an isolated pair of neutral Ar and As atoms (lowest electronic state found, relative to the separate atoms) was studied in scalar-relativistic PBE0 (remark: not checked against measurements), where its pair potential V(r) at r = 1.1 Å equals 73.13 eV, its pair potential V(r) at r = 1.2 Å equals 48.79 eV, its pair potential V(r) at r = 1.3 Å equals 32.55 eV, its pair potential V(r) at r = 1.4 Å equals 21.84 eV, its pair potential V(r) at r = 1.5 Å equals 14.81 eV and its pair potential V(r) at r = 1.6 Å equals 10.20 eV.